Calculated properties

Formula & Method & Remark & d_min(Co–Si), adsorbate Co to surface Si [Å] & Shortest Co(adsorbate)–Co(surface) bond length [Å] & d_min(C–Co), adsorbate C to surface Co [Å] & Longest Co-C bond length in the adsorbate [Å] & Longest C-O bond length in the adsorbate [Å] \\
\hline
Co(CO)3(ads) on CoSi(100) with Co/Si termination & rev-vdW-DF2 & some starts fell apart, so it may be short-lived & 2.12 & 2.62 & 1.83 & 2.01 & 1.18 \\